First-principles data

DFT (r2SCAN) run on Li2LaAs2 in P-3m1 finished: E_form = -1.0 eV/atom